Ba2AlTaO6 (P4/mmm), +2% biaxial strain in the (001) plane, other dimensions held by GGA-PBEsol (remark: doubtful) => directionally averaged hole effective mass (harmonic mean) 1.341 mₑ
Lu2GaScO6 (P-6m2), +3% uniaxial strain along [1-100] by vdW-DF2 => directionally averaged hole effective mass (harmonic mean) 1.357 mₑ
SiCO4 (Cmmm) by WC => directionally averaged hole effective mass (harmonic mean) 1.478 mₑ
BaAl2ZrO6 (P21/m) by GGA-PBEsol => directionally averaged hole effective mass (harmonic mean) 1.441 mₑ